Within r²SCAN+rVV10, the (110) Ni3In4 surface in C2/m (3.9 Å thin film) (remark: doubtful: it includes the strain energy of another functional's geometry) is found to have a γ_surf of 1.3 J m-2.

Within HSE06, the (010) surface of Pb4SSe3 in C2/m (6.4 Å film) is found to have a γ_surf of 0.5 J m-2.

The (100) surface of Tc2P3 in C2/m (15.3 Å film) was studied in MACE-MPA-0 (machine-learned potential), where its γ_surf equals 1.0 J m-2.

The (0001) surface of Pt7Ag2 in P-31m (6.9 Å film) was studied in HSE06 (remark: doubtful: it includes the strain energy of another functional's geometry), where its γ_surf equals 1.4 J m-2.

the (11-20) AlBNP surface in P3m1 (9.5 Å thin film) was studied in PBEsol, where its γ_surf equals 1.4 J m-2.

Within PET-OMAD-S (machine-learned potential), the (11-20) In3Ga2P4Sb surface in R3m (4.1 Å thin film) is found to have a γ_surf of 0.5 J m-2.

the (100) Sr2Pd2Ga surface in Immm (8.6 Å thin film) was studied in LDA, where its γ_surf equals 1.1 J m-2.

Within rev-vdW-DF2, the (010) surface of Cs2LiSb in Cmcm (8.7 Å film) (remark: doubtful: it includes the strain energy of another functional's geometry) is found to have a γ_surf of 0.3 J m-2.

the (10-10) Sc3Rh2In3 surface in P-62m (6.4 Å thin film) was studied in r2SCAN, where its γ_surf equals 1.6 J m-2.

Within r²SCAN+rVV10, the (101) NiCu2Al3 surface in P4/mmm (11.2 Å thin film) is found to have a γ_surf of 1.9 J m-2.

Within r²SCAN+SOC, the (11-20) La2AgIn3 surface in P3m1 (9.8 Å thin film) (remark: doubtful: it includes the strain energy of another functional's geometry) is found to have a γ_surf of 1.0 J m-2.

the (0001) AsTe2 surface in P-3m1 (10.9 Å thin film) was studied in PET-OMat-S (machine-learned potential), where its γ_surf equals 0.2 J m-2.

Within HSE06, the (100) surface of Ag4Al3 in C2/m (11.0 Å film) (remark: doubtful: it includes the strain energy of another functional's geometry) is found to have a γ_surf of 1.0 J m-2.

the (010) BaLaAgS3 surface in P21/m (6.4 Å thin film) was studied in r2SCAN, where its γ_surf equals 0.8 J m-2.

the (100) La3CoBi surface in I4/mcm (7.4 Å thin film) was studied in MACE-MPA-0 (machine-learned potential) (remark: doubtful), where its γ_surf equals 0.6 J m-2.

Within EAM (force field), the (100) Pd3Ag4 surface in Immm (5.6 Å thin film) is found to have a γ_surf of 1.4 J m-2.